Simulation summary

layered hexagonal (held flat) AlN with Zr on 6.25% of the cation sites and compensating vacancies on 2.08% of the cation sites, clamped to the wurtzite phase's (0001) plane at -3% biaxial strain, one quasi-random Al44Zr3N48 cell by HSE06 on r2SCAN+rVV10 geometries (remark: not checked against measurements) → valence-band edge referenced to that of the wurtzite film, with anion-site alignment 0.16 eV, energy of the lowest unoccupied state measured from the wurtzite film's, with the anions as the common reference 0.15 eV
layered hexagonal GaN doped with 33.3 cat% Lu, held flat, Ga32Lu16N48 SQS supercell, one configuration, coherent with wurtzite (0001) at +3% biaxial strain by HSE06 on r2SCAN+rVV10 geometries (remark: not checked against measurements) → valence-band edge referenced to that of the wurtzite film, with anion-site alignment 0.59 eV, energy of the lowest unoccupied state measured from the wurtzite film's, with the anions as the common reference 0.21 eV
planar-constrained hexagonal h-GaN with 8.33% of the cations replaced by Mg and 8.33% by Hf, Ga40Mg4Hf4N48 SQS supercell, one configuration, coherent with wurtzite (0001) at -2% biaxial strain by HSE06 on r2SCAN+rVV10 geometries (remark: not checked against measurements) → valence-band edge referenced to that of the wurtzite film, with anion-site alignment 0.20 eV, energy of the lowest unoccupied state measured from the wurtzite film's, with the anions as the common reference 0.03 eV